According to PET-OMat-S (machine-learned potential), Ba2AlNbO6 (space group P4/mmm) has an elastic constant C44 of 116.0 GPa.

According to SevenNet-l3i5 (machine-learned potential), trigonal Ba2SrSn3O9 (barium strontium tin oxide) (space group No. 164) has an elastic constant C44 of 89.04 GPa, a polycrystalline Poisson's ratio ν (Hill average) of 0.239, a longitudinal sound velocity vl (polycrystalline) of 6.245 km s⁻¹, a polycrystalline transverse sound velocity of 3.657 km s⁻¹ and a θD from the mean sound velocity of 495.9 K.

According to EAM (force field), trigonal CoNiCu intermetallic (space group No. 156) has an elastic constant C44 of 60.00 GPa.

According to MACE-MPA-0 (machine-learned potential), RbLaPb2O6 (space group P4/mmm) has an elastic constant C44 of 47.34 GPa.

At the SevenNet-0 (machine-learned potential) level, rhombohedral Rb2ZnSeSO6 (space group No. 166) shows an elastic constant C44 of 11.26 GPa, a polycrystalline Poisson's ratio ν (Hill average) of 0.421, a longitudinal sound velocity vl (polycrystalline) of 3.572 km s⁻¹, a polycrystalline transverse sound velocity of 1.322 km s⁻¹ and a θD from the mean sound velocity of 177.7 K.

At the MACE-MPA-0 (machine-learned potential) level, rhombohedral AlInO3 (aluminum indium oxide) (space group No. 161) shows an elastic constant C44 of 84.40 GPa.

At the PET-OMat-S (machine-learned potential) level, tetragonal SnSi6C7 (space group No. 119) shows an elastic constant C44 of 192.8 GPa, a polycrystalline Poisson's ratio ν (Hill average) of 0.174, a theoretical Vickers hardness (Hv, empirical model) of 24.07 GPa, a longitudinal sound velocity vl (polycrystalline) of 10.14 km s⁻¹, a polycrystalline transverse sound velocity of 6.370 km s⁻¹ and a θD from the mean sound velocity of 933.0 K.

According to PET-OMat-S (machine-learned potential), tetragonal HfGeO4 (space group No. 119) (on the lattice of HfTiO4) has an elastic constant C44 of 52.64 GPa, a polycrystalline Poisson's ratio ν (Hill average) of 0.324, a longitudinal sound velocity vl (polycrystalline) of 5.860 km s⁻¹, a polycrystalline transverse sound velocity of 2.992 km s⁻¹ and a θD from the mean sound velocity of 425.1 K.

According to MACE-MPA-0 (machine-learned potential), tetragonal ordered Hf0.5Zr0.5GeO4 (space group No. 119) has an elastic constant C44 of 76.90 GPa.

According to DFT-PBE, trigonal CdHgZnSe3 (cadmium mercury zinc selenide) (space group No. 156) (remark: doubtful) has an elastic constant C44 of 14.91 GPa, a polycrystalline Poisson's ratio ν (Hill average) of 0.345, a longitudinal sound velocity vl (polycrystalline) of 3.345 km s⁻¹, a polycrystalline transverse sound velocity of 1.625 km s⁻¹ and a θD from the mean sound velocity of 179.0 K.

According to PET-OMAD-S (machine-learned potential), tetragonal ordered Hf0.5Zr0.5N (space group No. 123) has an elastic constant C44 of 106.2 GPa, a polycrystalline Poisson's ratio ν (Hill average) of 0.260, a longitudinal sound velocity vl (polycrystalline) of 6.483 km s⁻¹, a polycrystalline transverse sound velocity of 3.691 km s⁻¹ and a θD from the mean sound velocity of 540.0 K.

At the SevenNet-l3i5 (machine-learned potential) level, hexagonal ordered Si0.5Sn0.5 (space group No. 186) shows an elastic constant C44 of 23.83 GPa, a polycrystalline Poisson's ratio ν (Hill average) of 0.275, a theoretical Vickers hardness (Hv, empirical model) of 3.995 GPa, a longitudinal sound velocity vl (polycrystalline) of 4.444 km s⁻¹, a polycrystalline transverse sound velocity of 2.475 km s⁻¹ and a θD from the mean sound velocity of 269.5 K.